Simulation summary

Nb<sub>3</sub>Mn<sub>5</sub>Co<sub>3</sub>Al (P3m1, #156), neutral vacancy on the Mn sublattice (V<sub>Mn</sub>) (next to 3 Co, 3 Mn and 6 Nb), vs. pure elements, 36 atoms/cell by PET-OMat-S (machine-learned potential) => formation energy 2.43 eV
Be<sub>3</sub>Zn<sub>3</sub>SeTe<sub>5</sub> (P3m1, #156), Bi incorporated on the Te sublattice (Bi<sub>Te</sub>) (site 5 of 5), 1/15 substitution by PBEsol => calculated widest gap near the Fermi level 0.425 eV, calculated gap between filled and empty levels 0.000 eV
zircon-type lutetium orthovanadate by HSE06 => lattice constant a 7.036 Å, lattice constant c 6.210 Å, density 6.264 g/cm³, mean distance to the nearest neighbour 1.789 Å, shortest distance between two atoms 1.694 Å [experiment: a = 7.024, c = 6.229 Å (zircon-type, single crystal, 296 K, single-crystal X-ray diffraction), density 6.266 g/cm³ (zircon-type, single crystal, 296 K, X-ray density, single-crystal X-ray diffraction)]
Pd<sub>2</sub>In<sub>3</sub> (P-3m1, #164) by HSE06 => density of states within about 0.4 eV of the Fermi level 0.236 states/eV per atom
IrSn4 (P4/nbm), (100) surface, 6.3 Å film by HSE06 => density of states within about 0.2 eV of the Fermi level 0.461 states/eV per atom
InGa<sub>2</sub>PAs<sub>2</sub> (P3m1, #156), C incorporated on the P sublattice (C<sub>P</sub>) (site 2 of 2), 1/8 substitution by r2SCAN0 => calculated widest gap near the Fermi level 1.164 eV, calculated gap between filled and empty levels 0.000 eV
YSc2N3 (Cmcm), (100) surface, 11.4 Å film by r²SCAN => electron affinity 2.26 eV
Ag<sub>2</sub>Cu<sub>4</sub>Al (R3m, #160), Ni incorporated on the Cu sublattice (Ni<sub>Cu</sub>) (site 3 of 4), Ni doping level: 25% by BLYP => density of states within about 0.4 eV of the Fermi level 0.505 states/eV per atom, spin polarisation near the Fermi level -13.87 %
FeSi (Pm-3m), Co substituting for Fe, 1 in 16 by PET-OMat-S (machine-learned potential) => substitution energy 0.24 eV
SrCo<sub>2</sub>Ga<sub>9</sub> (P6/mmm, #191) by WC (remark: doubtful) => density of states within about 0.4 eV of the Fermi level 0.246 states/eV per atom
BiSb<sub>2</sub>Te<sub>3</sub> (P-3m1, #164), Se incorporated on the Te sublattice (Se<sub>Te</sub>) (next to 3 Sb), 1/24 substitution by SevenNet-0 (machine-learned potential) (remark: doubtful: it includes the strain energy of another functional's geometry) => substitution energy -0.12 eV
SrAg<sub>3</sub>Ga (I4mm, #107) by PBEsol => density of states within about 0.4 eV of the Fermi level 0.455 states/eV per atom
Y<sub>2</sub>ZnO<sub>4</sub> (C2/m, #12), Bi incorporated on the Y sublattice (Bi<sub>Y</sub>) (site 2 of 2), 1/8 substitution by WC (remark: doubtful: it includes the strain energy of another functional's geometry) => substitution energy 6.76 eV
MoFe<sub>2</sub>B<sub>4</sub> (Immm, #71), (001) surface, 12.5 Å thick by PBEsol => calculated band gap 0.00 eV
InAlBSb3 (Imm2), (010) surface, 6.2 Å film by v2-sregTM (remark: doubtful) => work function 4.76 eV
CaPd6Bi (P4/mmm), Zr substituting for Ca, 1 in 4 by PET-OMat-S (machine-learned potential) => substitution energy -1.40 eV